Simulation summary

revTPSS run on GeBi2S2Te2, 2D sheet (remark: doubtful) finished: ionization energy = 5.20 eV
LDA run on ordered Hf0.5Zr0.5S2 [C2/m, monoclinic], 2D sheet, 1-layer slab finished: ionization energy = 6.57 eV
SCAN run on NbW2MoS8 [P-6m2, hexagonal] (remark: doubtful: it includes the strain energy of another functional's geometry) finished: energy of formation = -0.97 eV/atom
r²SCAN run on TiV3O8 [C2/m], Bi substituting for V (site 2 of 2), 1 in 9 (remark: doubtful: it includes the strain energy of another functional's geometry) finished: substitution energy = 5.02 eV
MS2 run on fcc zirconium, (001) facet, 4.5 Å thick layer finished: work function = 4.02 eV; vs experiment: Zr (P63/mmc): work function 4.05 eV (thermionic)
r2SCAN+SOC run on ScCu2N2Cl [P-6m2, hexagonal], Zr_{Sc} defect, on 1 of 4 sublattice sites (remark: doubtful: it includes the strain energy of another functional's geometry) finished: substitution energy = -0.60 eV
PBE+D3(BJ) run on ZrTe2 [P-3m1], sheet, 3 layers finished: cleavage energy = 0.62 J/m2
MACE-MPA-0 (machine-learned potential) run on ordered Cd0.5Zn0.5Te [R3m, rhombohedral] finished: volume = 33.2 Å³/atom
PBEsol run on SnGeSSe [Pmc2_1, orthorhombic] finished: transverse speed of sound in a polycrystal = 2.122 km/s, elastic Debye temperature = 247.5 K
LDA run on rock salt cadmium selenide, (110) facet, 4.0 Å thick layer finished: electron affinity = 4.62 eV; vs experiment: CdSe (hexagonal, P63mc): electron affinity 4.95 eV
r2SCAN+D3(BJ) run on NaLiC2 [Imm2] finished: mean electronic relative permittivity = 2.711, long-wavelength refractive index (mean over directions) = 1.646
PBEsol run on B1 yttrium antimonide, (110) facet, 8.7 Å thick layer finished: work function = 3.94 eV